| crystal | symmetry | case | theory | result |
|---|---|---|---|---|
| Ge3Si2C | P3m1, #156 | at 2 GPa | GFN1-xTB (tight binding) | density of states within about 0.4 eV of the Fermi level 0.194 states/eV per atom |
| SrNi2Ge2 | I4/mmm, #139 | - | r²SCAN | density of states within about 0.4 eV of the Fermi level 0.612 states/eV per atom |
| Sc4Co2PdZn | R-3m, #166 | no spin | PBEsol | density of states within about 0.4 eV of the Fermi level 0.680 states/eV per atom; energy relative to the ferromagnetic start 0.00 meV per Co atom |
| ZrMoSn2S8 | C2/m, #12 | -1.2% uniaxial strain along [100] | AM05 | density of states within about 0.4 eV of the Fermi level 0.457 states/eV per atom |
| CoCu11 | C2/m, #12 | +4.5% biaxial strain in the (010) plane, other dimensions held | r²SCAN | density of states within about 0.4 eV of the Fermi level 0.344 states/eV per atom; spin polarisation near the Fermi level -13.11 %; largest spin moment on one atom 1.964 μB; energy relative to the unstrained cell 47.73 meV/atom; mean in-plane stress, positive in tension 13.01 GPa |
| nickel monophosphide | Pnma, #62 | on the lattice of RuP | r²SCAN | density of states within about 0.4 eV of the Fermi level 0.531 states/eV per atom |
| Sr2CaRhS6 | P21/c, #14 | - | r²SCAN | density of states within about 0.4 eV of the Fermi level 0.443 states/eV per atom; shear modulus (Hill average) 22.87 GPa; Young's modulus (Hill average) 60.92 GPa; Poisson's ratio (Hill average) 0.332; longitudinal speed of sound in a polycrystal 4.915 km/s; transverse speed of sound in a polycrystal 2.467 km/s |
| ReSSe | Pm | - | LDA | density of states within about 0.4 eV of the Fermi level 0.324 states/eV per atom |